Computed values

Ca$_4$I$_{12}$KNaRb$_2$ (space group No. 12) was studied in r²SCAN+rVV10, where its density equals 3.56 g/cm³ and its cohesive energy E$_c$ equals 3.25 eV/atom. Within HSE06+D3, GeSi15C16 (space group Pm) is found to have a density of 3.51 g/cm³. Within r²SCAN+rVV10, BiCTi$_3$ (space group No. 63) is found to have a density of 7.57 g/cm³, a decomposition energy (negative if stable) of -24 meV/atom, a cohesive energy E$_c$ of 5.60 eV/atom and a DOS at E$_F$ of 0.58 per eV per atom. Bi$_{12}$MoO$_{20}$ (space group No. 197) was studied in r²SCAN+rVV10, where its density equals 9.24 g/cm³, its decomposition energy (negative if stable) equals 49 meV/atom and its cohesive energy E$_c$ equals 4.23 eV/atom. GeHfSi (space group No. 63) was studied in r2SCAN, where its density equals 9.10 g/cm³, its decomposition energy (negative if stable) equals 52 meV/atom, its cohesive energy E$_c$ equals 5.49 eV/atom and its DOS at E$_F$ equals 0.21 per eV per atom. Cd$_3$Se$_2$Te (space group No. 156) was studied in r²SCAN+rVV10, where its density equals 5.67 g/cm³, its decomposition energy (negative if stable) equals 17 meV/atom and its cohesive energy E$_c$ equals 2.62 eV/atom. Within r²SCAN+rVV10, AgAu$_2$Se$_4$Ta (space group No. 111) is found to have a density of 7.46 g/cm³, a decomposition energy (negative if stable) of 90 meV/atom and a cohesive energy E$_c$ of 4.08 eV/atom. Within r²SCAN+rVV10, LiPdH (space group P4/mmm) is found to have a density of 6.35 g/cm³, a decomposition energy (negative if stable) of 15 meV/atom, a cohesive energy E$_c$ of 3.19 eV/atom and a DOS at E$_F$ of 0.14 per eV per atom.